| compound | symmetry | case | functional | remark | result | measured |
|---|---|---|---|---|---|---|
| ytterbium(II) bromide | Pbcn | (010) face, 8.1 Å slab | HSE12s | - | ionisation energy 6.56 eV | - |
| ZnHg3CdTe5 | R3m | (11-20) face, 4.5 Å slab | r²SCAN+D3(BJ) | doubtful: it includes the strain energy of another functional's geometry | specific surface energy 0.25 J/m² | - |
| TaZr2Se6 | C2/m | ultrathin sheet, N = 2 layers | r2SCAN | - | work function φ 5.07 eV | - |
| Fe6CoPd5 | Immm | (001) surface, 11.2 Å film | PBEsol | - | electronic density of states near the Fermi level (within about 0.2 eV) 0.799 states/eV per atom; spin polarization around the Fermi energy -61.03 %; maximum local spin moment 3.052 Bohr magnetons | - |
| wurtzite boron phosphide | - | Pd at the B position, 1 in every 36 substituted | HSE06 | doubtful | computed largest gap near EF 0.353 eV | undoped BP (F-43m): band gap = 2.1 eV |
| Sn4PdPtCa2 | Amm2 | Au at the Pd position, 1 in every 4 substituted | optB88-vdW | doubtful: it includes the strain energy of another functional's geometry | energy of substitution 0.70 eV | - |
| ordered MgSe0.5Te0.5 | P4/mmm | - | SevenNet-0 (machine-learned potential) | - | second-order elastic constant C44 25.44 GPa; Hill-averaged Poisson ratio 0.273; aggregate compressional wave velocity VP 4.532 km/s; shear sound speed (polycrystalline) 2.534 km/s; Debye temperature from elastic constants 291.5 K | - |
| ScBr2I | C2/m | - | rVV10 | - | bulk modulus K 18 GPa | - |
| SnW2MoS8 | Pmm2 | - | HSEsol | - | electronic density of states near the Fermi level (within about 0.4 eV) 0.131 states/eV per atom | - |
| Co6SrS8 | R-3 | neutral S vacancy (4-fold site), 30-site supercell | PBEsol | doubtful: the average over energy may be far from the value at the Fermi level itself, and can even change the other way | electronic density of states near the Fermi level (within about 0.4 eV) 0.721 states/eV per atom | - |
| NbTaN | Cm | - | LDA | - | electronic density of states near the Fermi level (within about 0.4 eV) 0.409 states/eV per atom | - |
| InLuBa2Se5 | P2_1 | neutral In vacancy, 36-site supercell | r2SCAN | - | average nearest-neighbor outward relaxation at the defect site -0.338 Å; largest displacement magnitude among host-lattice atoms 1.125 Å | - |
| NbTiHf3N5 | R3m | neutral Hf vacancy (site 1 of 3), 40-atom cell, chemical potentials of the pure elements | r²SCAN+D3(BJ) | doubtful | ΔEf 2.01 eV | - |
| CuTl2AsO4 | P2_1 | neutral Tl vacancy (4-fold site), 32-site supercell | PBEsol | - | average nearest-neighbor outward relaxation at the defect site 0.118 Å; largest displacement magnitude among host-lattice atoms 0.218 Å | - |
| La3AgAl3Ge2 | P31m | - | r²SCAN+D3(BJ)-ATM+SOC | - | electronic density of states near the Fermi level (within about 0.4 eV) 0.429 states/eV per atom | - |
| Pt3Sc2Ca | P4/mmm | (101) face, 12.4 Å slab | MS-B86bl | - | work function φ 3.31 eV | - |
| LaPTe | - | film, in (010) orientation,, ca. 8 Å thick, in the ordered crystal's own setting | PBEsol | - | lattice parameter a 7.732 Å; unit-cell edge length b 10.12 Å; average nearest-neighbor distance 2.725 Å; thickness d from the bottommost to the topmost atom 6.861 Å | - |
| Sn2NiPd9 | P4/mmm | Cd at the Pd position (site 2 of 4), x_Cd = 11.1% | PBEsol | - | electronic density of states near the Fermi level (within about 0.4 eV) 0.878 states/eV per atom; spin polarization around the Fermi energy -25.56 %; total spin moment per cell 0.867 Bohr magnetons; maximum local spin moment 0.596 Bohr magnetons | - |
| CuZrLa | Cmcm | (001) face, 12.3 Å slab | BLYP | - | electronic density of states near the Fermi level (within about 0.2 eV) 1.193 states/eV per atom | - |
| Au2Pt3 | R-3m | (0001) face, 11.6 Å slab | PBEsol | doubtful: the average over energy may be far from the value at the Fermi level itself, and can even change the other way | electronic density of states near the Fermi level (within about 0.2 eV) 1.119 states/eV per atom | - |
| PdIrLa2 | Fm-3m | Ni at the Ir position, 1 in every 8 substituted | PBEsol | - | electronic density of states near the Fermi level (within about 0.4 eV) 0.634 states/eV per atom | - |
| tin ditelluride | R-3m | ultrathin sheet, 1-layer-thick film | SCAN+rVV10 | - | computed Eg 0.00 eV | - |
| MoZrHfO6 | P1 | - | revM11 | - | computed Eg 7.52 eV | - |
| CoCaLiH6 | F-43m | (110) face, 4.7 Å slab | HSE06 | - | computed Eg 4.76 eV | - |
| Al2InTi3 | P4/mmm | Nb at the Ti position (next to 8 Al and 4 Ti), 1 in every 12 substituted | PET-OMAD-S (machine-learned potential) | - | energy of substitution 0.19 eV | - |
| SnAg2BaS2Se2 | C2 | Te at the Se position, 1 in every 8 substituted | PBEsol | - | computed HOMO-LUMO energy gap ΔEHL 0.114 eV | - |
| Cr4TaTi | F-43m | neutral Ti vacancy, 24-site supercell | HSE06 | - | electronic density of states near the Fermi level (within about 0.4 eV) 0.494 states/eV per atom | - |
| Co2Fe | C2/m | (001) face, 7.9 Å slab | HSE06 | - | electronic density of states near the Fermi level (within about 0.2 eV) 0.372 states/eV per atom; spin polarization around the Fermi energy -41.54 %; maximum local spin moment 3.201 Bohr magnetons | - |
| ordered AlP0.4As0.6 | C2 | (100) face, 8.8 Å slab | HISS+SOC | - | computed Eg 0.89 eV | - |
| neptunium trihydride | P-3m1 | La at the Np position, 1 in every 12 substituted | r2SCAN | doubtful: it includes the strain energy of another functional's geometry | energy of substitution -0.73 eV | - |
| Zn2MgTe3 | Cmc2_1 | neutral Mg vacancy, 24-site supercell | r²SCAN+rVV10 | doubtful: the moment doesn't fit the electron count, so bands are partly filled on this k-mesh | total spin moment per cell 1.299 Bohr magnetons; maximum local spin moment 0.185 Bohr magnetons | - |
| CrHf4N3 | P6_3/mmc | - | PBEsol+DMFT | - | maximum PM-phase persistent d-shell moment 3.236 Bohr magnetons; largest unscreened (instantaneous) d-shell local moment 3.591 Bohr magnetons | - |